First-principles data

HfZrNi6 in P-6m2, #187, +3% uniaxial deformation along [11-20], cell otherwise fixed
functional: PBE
average nearest-neighbor distance: 2.546 Å
minimum first-shell distance around Ni: 2.498 Å
maximum first-shell Ni–neighbour separation r_max: 2.936 Å

SnSi3 in P3m1, #156, +3.6% uniaxial deformation along [1-100], cell otherwise fixed
functional: r²SCAN
average nearest-neighbor distance: 2.440 Å
minimum first-shell distance around Sn: 2.551 Å
maximum first-shell Sn–neighbour separation r_max: 2.623 Å